Task: estimate the DFT-HSE06 result for CdCu2SiSe3S (space group Cm) (temperature: 300).
Answer: lattice thermal conductivity along c at 300 K by the Boltzmann equation in HSE06 3.19 W/(m K)

Task: estimate the r2SCAN+rVV10 result for AlKSb4 (space group Pnma).
Answer: magnetic moment 0.00 μB/atom